First-principles data

At the LAK level, C₅Hf₃W₃ (space group #8) shows an average DOS within approximately ±0.4 eV of the Fermi level of 0.342 states/eV per atom.

According to PBEsol, Co2Ni3Si10 (space group Immm) has an average DOS within approximately ±0.4 eV of the Fermi level of 0.169 states/eV per atom.

At the WC level, ZrMoWN3 (space group Cmc21) shows an average DOS within approximately ±0.4 eV of the Fermi level of 0.302 states/eV per atom.

According to r2SCAN+D3(BJ)-ATM, hafnium ditelluride (HfTe₂) (space group #164) (under -2% of biaxial strain in the (0001) plane) has an average DOS within approximately ±0.4 eV of the Fermi level of 0.241 states/eV per atom.